First-principles data

Calculations on ZnBiO2I (space group I4mm) with SOGGA11 (remark: doubtful: it relaxed to a cell whose proportions differ from the given one's by over 8%; without LO-TO splitting) yield a top optical phonon of 499 cm-1.
With r2SCAN meta-GGA, we obtain for CdSc2Ag (space group #123) (remark: without LO-TO splitting) a top optical phonon of 209 cm-1.
With PET-OMat-S (machine-learned potential), we obtain for ZrRuSi2 (space group R-3m) (remark: without LO-TO splitting) a top optical phonon of 362 cm-1.
With r2SCAN meta-GGA, we obtain for Cd2InPN4 (space group #31) (remark: without LO-TO splitting) a top optical phonon of 903 cm-1.
With HSE06 hybrid DFT, we obtain for tetragonal YC2 (space group I4/mmm) (+2% biaxial strain in the (001) plane) (remark: without LO-TO splitting) a top optical phonon of 1725 cm-1.
Calculations on Hg2Zn3Se4Te (space group #160) (at 4 GPa) with DFT (PBEsol) (remark: without LO-TO splitting) yield a top optical phonon of 247 cm-1.
With r2SCAN meta-GGA, we obtain for Ta2CuRuNi2Ga2 (space group #21) (remark: without LO-TO splitting) a top optical phonon of 248 cm-1.
With r2SCAN meta-GGA, we obtain for Cu2Ag3 (space group #71) (on the lattice of Au2Ag3) (remark: without LO-TO splitting) a top optical phonon of 129 cm-1.
With DFT (PBEsol), we obtain for Rb2SrSnTe4 (space group #121) (remark: without LO-TO splitting) a top optical phonon of 175 cm-1.
Calculations on CsNa2Bi (space group #59) (at 6 GPa) with DFT (PBEsol) (remark: doubtful: the result may have an error that comes from the set-up or the analysis; without LO-TO splitting) yield a top optical phonon of 192 cm-1.
With MACE-MPA-0 (machine-learned potential), we obtain for ZrCo2P2 (space group #164) (at 1.5 GPa) (remark: without LO-TO splitting) a top optical phonon of 381 cm-1.
With r2SCAN meta-GGA, we obtain for In3GaP3As (space group #8) (remark: without LO-TO splitting) a top optical phonon of 350 cm-1.
With DFT (PBEsol), we obtain for AgCu5Sn2 (space group #38) (remark: without LO-TO splitting) a top optical phonon of 214 cm-1.
With r2SCAN meta-GGA, we obtain for K2LaYO4 (space group P2/m) (+3.38% shear strain between [010] and [001]) (remark: without LO-TO splitting) a top optical phonon of 487 cm-1.
Calculations on Ti2MoRu (space group #123) with rev-vdW-DF2 (remark: without LO-TO splitting) yield a top optical phonon of 326 cm-1.
Calculations on Pb6SSe5 (space group #12) (-1% biaxial strain in the (100) plane) with PET-OMat-S (machine-learned potential) (remark: without LO-TO splitting) yield a top optical phonon of 161 cm-1.
With EAM (force field), we obtain for Ta6AgAu3 (space group #38) (remark: doubtful: it relaxed to a cell whose proportions differ from the given one's by over 8%; without LO-TO splitting) a top optical phonon of 160 cm-1.
Calculations on BaAsBS4 (space group C2/m) with DFT (PBEsol) (remark: without LO-TO splitting) yield a top optical phonon of 940 cm-1.
Calculations on In3AlS6 (space group #8) (at 6 GPa) with r2SCAN+D3(BJ) (remark: without LO-TO splitting) yield a top optical phonon of 564 cm-1.
With DFT (PBEsol), we obtain for GaAl4P5 (space group #82) (+1.6% biaxial strain in the (001) plane) (remark: without LO-TO splitting) a top optical phonon of 428 cm-1.
Calculations on strontium scandate (SrSc2O4) (space group #12) with rVV10 (remark: without LO-TO splitting) yield a top optical phonon of 684 cm-1.
With r2SCAN meta-GGA, we obtain for Ga3N2As (space group #156) (+2% biaxial strain in the (10-10) plane, other dimensions held) (remark: without LO-TO splitting) a top optical phonon of 625 cm-1.
Calculations on Mg5PdAl (space group P4/mmm) with PET-OMat-S (machine-learned potential) (remark: without LO-TO splitting) yield a top optical phonon of 273 cm-1.
Calculations on cesium auride oxide (Cs3AuO) (space group #221) with SevenNet-0 (machine-learned potential) (remark: without LO-TO splitting) yield a top optical phonon of 114 cm-1.